Simulation summary

crystal; symmetry; case; functional; remark; surface energy [J/m2]
(110)-oriented Rb2Te5 surface; #12; 13.5 Å thick layer; DFT-PBEsol; -; 0.15
PdCuSn; I4/mmm; (001) surface, 13.5 Å film; HSEsol; doubtful: it includes the strain energy of another functional's geometry; 0.97
(11-20)-oriented Sc4GaGeC2 surface; #187; 6.5 Å thick layer; BEEF-vdW; doubtful: it includes the strain energy of another functional's geometry; 1.38
(110)-oriented Ga2GeTe surface; #122; 12.6 Å thick layer; DFT-HSE06; -; 0.56